the reaction Ru(PhEt)(chd)* → Ru(cyclo[C(CHCH3)CHCHCHCHCH])(chd)* + H* on Ru(0001) precovered with 7.5 O per nm², 1.59 nm² cell, PhEt: ethylbenzene, chd: 1,3-cyclohexadiene by harmonic transition-state theory on optB88-vdW//rev-vdW-DF2 (remark: the same calculation in rev-vdW-DF2 missed its lab check on clean surfaces' barriers; may be too fast, as any rise to the separated fragments isn't counted) => log10 of the forward rate constant in s⁻¹ (200 °C) 8.9, log10 of the forward rate constant in s⁻¹ (300 °C) 9.6, log10 of the forward rate constant in s⁻¹ (400 °C) 10.0
the reaction MoOCl4* + Zn* → MoOCl3* + ZnCl* on Mo(110) precovered with 14.3 Zn per nm², 1.12 nm² cell by harmonic transition-state theory on r2SCAN+rVV10//rev-vdW-DF2 (remark: the same calculation in rev-vdW-DF2 missed its lab check on clean surfaces' barriers; the barrier may be too low, as DFT didn't follow the whole path; DFT didn't follow the whole path; may be too fast, as any rise to the separated fragments isn't counted) => log10 of the forward rate constant in s⁻¹ (200 °C, per site at unit coverages) 10.2, log10 of the forward rate constant in s⁻¹ (300 °C, per site at unit coverages) 10.7, log10 of the forward rate constant in s⁻¹ (400 °C, per site at unit coverages) 11.0